DFT results

Ca3Pd (space group Pnma), r2SCAN structure, axes c < a < b / HSE / ballistic-limit conductance per cross-sectional area, current crossing the (001) plane 0.324 ×10¹⁵ S/m² / ballistic-limit conductance per cross-sectional area, current crossing the (100) plane 0.308 ×10¹⁵ S/m² / ballistic-limit conductance per cross-sectional area, current crossing the (010) plane 0.266 ×10¹⁵ S/m² / ballistic-limit conductance per cross-sectional area, current crossing the (110) plane 0.297 ×10¹⁵ S/m² / ballistic-limit conductance per cross-sectional area, current crossing the (101) plane 0.308 ×10¹⁵ S/m² / ballistic-limit conductance per cross-sectional area, current crossing the (011) plane 0.307 ×10¹⁵ S/m²
MoAl<sub>5</sub> (space group No. 167), structure optimized with r2SCAN / HSE / ballistic-limit conductance per cross-sectional area, current crossing the (0001) plane 0.370 ×10¹⁵ S/m² / ballistic-limit conductance per cross-sectional area, current crossing the (10-10) plane 0.339 ×10¹⁵ S/m² / ballistic-limit conductance per cross-sectional area, current crossing the (11-20) plane 0.334 ×10¹⁵ S/m² / ballistic-limit conductance per cross-sectional area, current crossing the (10-11) plane 0.341 ×10¹⁵ S/m²
Tl2PdSe2 (space group Pbam), r2SCAN structure, axes c < a < b / r²SCAN (remark: without dispersion, so weakly bound layers or chains may lie too far apart; its Fermi surface is small, so slight doping could change this greatly; it has a gap, or nearly one, in some functional, so may be no metal) / ballistic-limit conductance per cross-sectional area, current crossing the (111) plane 0.00994 ×10¹⁵ S/m²
ullmannite (NiSbS), structure optimized with r2SCAN / HSE / ballistic-limit conductance per cross-sectional area, current crossing the (001) plane 0.236 ×10¹⁵ S/m² / ballistic-limit conductance per cross-sectional area, current crossing the (110) plane 0.227 ×10¹⁵ S/m² / ballistic-limit conductance per cross-sectional area, current crossing the (111) plane 0.227 ×10¹⁵ S/m²